Computed values

Within r2SCAN+rVV10, the etch step *RuOF2 + *F → RuOF3(g) (the Ru is an adatom, and takes F from the terrace) on Ru(0001) with 4.0 F per nm² on its terrace (1.01 nm² cell) (remark: other bonds change too) is found to have a Ru-F distance at the transition state (a bond that the reaction forms) of 2.44 Å, a Ru-F distance at the transition state (a bond that the reaction breaks, shortest of 3) of 1.99 Å, a Ru-F distance at the transition state (a bond that the reaction breaks, longest of 3) of 3.71 Å and a lower bound on the transition state's imaginary frequency of 110 cm-1.